Compound, Case, Theory, Remark, Lowest harmonic normal-mode frequency within the band [cm⁻¹], Maximum harmonic wavenumber among the band's modes [cm⁻¹], Harmonic vibrational frequency for an electric field normal to the surface [cm⁻¹], ω_harm (E ∥ surface) [cm⁻¹]
OH-terminated α-cristobalite SiO2(101) with 4.9 single Si-OH groups per nm², "band of the bend of OH bonded to Si (mixed with the C-C stretch of CH3 bonded to C; the lower in wavenumber of 2 such; 2 modes per cell) at the reacting site after the step O-SiMe3* + SiH2(NEt2)2 → O-SiH2(NEt2)* + SiMe3(NEt2) (earlier: SiMe3(NMe2) binds at O-H and loses NMe2 as HNMe2), in-plane cell area of 1.6 nm²", r²SCAN+rVV10, such values missed their lab check in r2SCAN+rVV10; the product may have lower forms, 1025, 1034, 1033, 1027